VW2Ge6 (space group C2/m); r²SCAN; calculated band gap: 0.00 eV